baddeleyite-type TiO2 (space group P21/c), Al on Ti's site, in the growth that favours it most; r2SCAN with HSE06 band edges; defect formation energy E^f for a mid-gap Fermi level: 1.02 eV
VFeIrAl (space group F-43m); r2SCAN+SOC; E_MAE: -1.0 meV per magnetic atom